Calculations on In2Ga2BAs5 [I-4m2] (+4.5% uniaxial strain along [110]) with DFT (r2SCAN) yield an energy relative to the unstrained cell of 11.18 meV/atom and a uniaxial stress, positive in tension of 3.592 GPa.
With GFN1-xTB (tight binding), we obtain for WSSe [R3m, rhombohedral] (biaxial ε_∥ = +1%, (0001) plane) (remark: doubtful: it relaxed to a cell whose proportions differ from the given one's by over 8%) an energy relative to the unstrained cell of 2.419 meV/atom and a mean in-plane stress, positive in tension of 2.154 GPa.
With DFT (LDA), we obtain for tellurantimony (Sb2Te3) (-0.8% axial strain in the [1-100] direction) an energy relative to the unstrained cell of 0.350 meV/atom and a uniaxial stress, positive in tension of -0.450 GPa.
With hybrid DFT (HSE06), we obtain for Nb2V3Fe [R-3m, rhombohedral] (biaxial ε_∥ = +1.5%, (0001) plane) an energy relative to the unstrained cell of 5.645 meV/atom and a mean in-plane stress, positive in tension of 4.249 GPa.
With PET-MAD-S 1.6 (machine-learned potential), we obtain for YSi2 [P6/mmm] (+0.8% uniaxial strain along [0001]) an energy relative to the unstrained cell of 0.515 meV/atom and a uniaxial stress, positive in tension of 1.047 GPa.
Calculations on alpha-Mg (-2.4% axial strain in the [11-20] direction) with EAM (force field) yield an energy relative to the unstrained cell of 2.297 meV/atom and a uniaxial stress, positive in tension of -1.299 GPa.
Calculations on ZnMoO4 [P2/c] (+3% uniaxial strain along [001], other dimensions held) with MACE-MPA-0 (machine-learned potential) yield an energy relative to the unstrained cell of 6.975 meV/atom and a uniaxial stress, positive in tension of 6.307 GPa.
With rVV10, we obtain for HfSn3SSe7 [P3m1] (+2.4% biaxial strain in the (0001) plane, other dimensions held) an energy relative to the unstrained cell of 11.37 meV/atom and a mean in-plane stress, positive in tension of 2.728 GPa.
With PET-MAD-S 1.6+D3(BJ) (machine-learned potential), we obtain for rutile SnO2 [P42/mnm] (+3.6% shear strain between [001] and [110]) an energy relative to the unstrained cell of 4.684 meV/atom and a shear stress of 3.523 GPa.
Calculations on chalcopyrite AgGaTe2 (strained +1.2% in shear between [100] and [001]) with DFT-PBEsol yield an energy relative to the unstrained cell of 0.330 meV/atom and a shear stress of 0.295 GPa.
With DFT (LDA), we obtain for delafossite LaCuO2 (+2% axial strain in the [11-20] direction) an energy relative to the unstrained cell of 2.668 meV/atom and a uniaxial stress, positive in tension of 2.485 GPa.
With DFT (LDA), we obtain for Sc2Se3 [Immm] (+1% uniaxial strain along [010]) an energy relative to the unstrained cell of 1.154 meV/atom and a uniaxial stress, positive in tension of 1.587 GPa.
Calculations on In2Ga2Sb3As [P3m1] (+3% biaxial strain in the (0001) plane) with PET-MAD-S 1.6 (machine-learned potential) yield an energy relative to the unstrained cell of 16.06 meV/atom and a mean in-plane stress, positive in tension of 2.728 GPa.
With DFT-PBEsol, we obtain for Ba2Mg2SeS3 [Pmm2, orthorhombic] (+2% axial strain in the [001] direction) an energy relative to the unstrained cell of 2.494 meV/atom and a uniaxial stress, positive in tension of 1.548 GPa.
With PET-MAD-S 1.6 (machine-learned potential), we obtain for CsRb2InBr4 [P2/m, monoclinic] (+2.4% axial strain in the [010] direction) an energy relative to the unstrained cell of 1.052 meV/atom and a uniaxial stress, positive in tension of 0.319 GPa.
With DFT (r2SCAN), we obtain for FeRu3Ga12 [Amm2, orthorhombic] (biaxial ε_∥ = +2.4%, (001) plane) an energy relative to the unstrained cell of 13.84 meV/atom and a mean in-plane stress, positive in tension of 5.222 GPa.
Calculations on Pb3Sn2S4Se [R3m, rhombohedral] (biaxial ε_∥ = -0.8%, (0001) plane) with DFT-PBEsol yield an energy relative to the unstrained cell of 0.818 meV/atom and a mean in-plane stress, positive in tension of -0.642 GPa.
With DFT-PBEsol, we obtain for InAlB2N4 [Pm, monoclinic] (-0.75% axial strain in the [001] direction) an energy relative to the unstrained cell of 0.674 meV/atom and a uniaxial stress, positive in tension of -2.985 GPa.
Calculations on Ba3P2O2Se6 [P-3m1, trigonal] (biaxial ε_∥ = -0.75%, (0001) plane) with DFT (r2SCAN) yield an energy relative to the unstrained cell of 0.507 meV/atom and a mean in-plane stress, positive in tension of -0.391 GPa.
Calculations on CaSiTeO6 [P-6c2, hexagonal] (+3% axial strain in the [0001] direction) with DFT-PBEsol yield an energy relative to the unstrained cell of 4.741 meV/atom and a uniaxial stress, positive in tension of 4.172 GPa.
Calculations on rock-salt BaO [Fm-3m, cubic] (biaxial ε_∥ = +0.5%, (110) plane) with DFT (r2SCAN) yield an energy relative to the unstrained cell of 0.331 meV/atom and a mean in-plane stress, positive in tension of 0.664 GPa.
Calculations on CuNb2Sb3 [P-4m2, tetragonal] (-1.5% axial strain in the [001] direction) with PET-MAD-S 1.6 (machine-learned potential) yield an energy relative to the unstrained cell of 2.191 meV/atom and a uniaxial stress, positive in tension of -2.402 GPa.
With DFT (r2SCAN), we obtain for Al5C3N [P6_3mc, hexagonal] (+1% axial strain in the [11-20] direction) an energy relative to the unstrained cell of 1.067 meV/atom and a uniaxial stress, positive in tension of 3.011 GPa.
With PET-MAD-S 1.6 (machine-learned potential), we obtain for tetragonal SrMoO4 (biaxial ε_∥ = +4.5%, (100) plane) an energy relative to the unstrained cell of 17.89 meV/atom and a mean in-plane stress, positive in tension of 4.160 GPa.
With DFT-PBEsol, we obtain for Mg2Zn2S3Te [R3m, rhombohedral] ((0001) biaxial strain, ε_∥ = +1.5%, ε_⊥ = 0) an energy relative to the unstrained cell of 4.067 meV/atom and a mean in-plane stress, positive in tension of 1.825 GPa.
Calculations on yuanjiangite (AuSn) (+1% axial strain in the [1-100] direction) with SevenNet-l3i5 (machine-learned potential) yield an energy relative to the unstrained cell of 0.289 meV/atom and a uniaxial stress, positive in tension of 0.391 GPa.
Calculations on Al2ZrO5 [Cmcm, orthorhombic] (biaxial ε_∥ = +0.5%, (001) plane) with OFR2 yield an energy relative to the unstrained cell of 0.469 meV/atom and a mean in-plane stress, positive in tension of 1.504 GPa.
Calculations on W2MoS6 [Cm, monoclinic] (biaxial ε_∥ = -1.2%, (001) plane) with rVV10 yield an energy relative to the unstrained cell of 2.491 meV/atom and a mean in-plane stress, positive in tension of -1.853 GPa.
With MACE-MPA-0 (machine-learned potential), we obtain for Ti3ReNi2 [P4/mmm, tetragonal] (+3% strain along the [100] axis, no transverse cell relaxation) an energy relative to the unstrained cell of 9.918 meV/atom and a uniaxial stress, positive in tension of 7.399 GPa.
With DFT-PBEsol, we obtain for Lu2CrO6 [I-42m] (+4.5% shear strain between [110] and [001]) an energy relative to the unstrained cell of 1.991 meV/atom and a shear stress of 1.107 GPa.
With rev-vdW-DF2, we obtain for AlBN2 [Pm] (+0.75% biaxial strain in the (100) plane) an energy relative to the unstrained cell of 0.921 meV/atom and a mean in-plane stress, positive in tension of 2.098 GPa.
Calculations on CdZn3Se3Te [P3m1, trigonal] (-0.75% axial strain in the [11-20] direction) with optPBE-vdW yield an energy relative to the unstrained cell of 0.216 meV/atom and a uniaxial stress, positive in tension of -0.335 GPa.